DFT results

Q: What does DFT (PBEsol) give for Mn2Fe3 (Fmmm)?
A: The lattice parameter a is 2.759 Å, the cell length b is 3.908 Å, the unit cell dimension c is 19.87 Å, the mass density is 8.603 g cm⁻³, the mean nearest-neighbour distance is 2.392 Å and the separation of the closest pair of atoms is 2.392 Å.

Q: What does DFT (PBE) give for the (0001) surface plane of sapphire (Al<sub>2</sub>O<sub>3</sub>) (4.4 Å thick film)?
A: The surface formation energy is 1.71 J/m2.
In the lab, Al2O3 (R-3c) shows a mean surface energy of 1 J/m² (from equilibrium with liquid nickel, sessile drop).

Q: What does r2SCAN+rVV10 give for the (110) surface plane of D03-ordered CoFe<sub>3</sub> (4.0 Å thick film)?
A: The net spin moment is 2.60 μB per atom.

Q: What does HSEsol give for a nanosheet of CrSiTe<sub>3</sub> (R-3) (2L) (remark: doubtful: the step to a band edge, which was taken from another method's bands, may not hold here)?
A: The electron affinity χ is 4.48 eV.